DFT results

GGA-PBEsol run on Ag12AlSiSb2 (Fmm2) finished: mean distance from Al to its 12 nearest neighbours = 2.881 Å